Calculated properties

* Rh interstitial in a-CaMgSi<sub>2</sub>O<sub>6</sub>, charge state q = 0, arithmetic mean over cells: r²SCAN (remark: not checked against measurements; a learned potential made the glass; a lower path may be missing) activation barrier for moving 10 Å from the ground-state site 1.96 eV